Computed values

Within r2SCAN meta-GGA, one added water molecule (whole or as two hydroxyls) in amorphous In-Ga-Zn oxide (In:Ga:Zn = 3:2:1) (at a site beside a void where it rests at charge 0 as two hydroxyls, with O bonded to Ga at 1.88 Å, In at 2.24 Å, and O bonded to Ga at 1.98 Å, In at 2.19 Å, In at 2.37 Å, Fermi level at the conduction band minimum, against water vapour) (remark: a learned potential made the glass; not checked against measurements, and a related check on crystals missed; without dispersion; one site in one model) is found to have an E^f (q = 0) of -1.27 eV.
Within transition-state theory on rev-vdW-DF2//r2SCAN+rVV10, (cyclopentadienyl)tris(dimethylamido)hafnium adsorbed on a full inhibitor layer of butanoic acid (bound by nPrCOOH + OH* → C4H7O2* + H2O; 5.0 per nm²) on amorphous HfO₂ with 6.7 OH/nm² (1.19 nm² cell) (remark: not checked against measurements; one patch of a glass that a learned potential made; with estimated vibrations) is found to have a decadic logarithm of the molecular desorption rate constant in s⁻¹ at 150 °C of 12.8.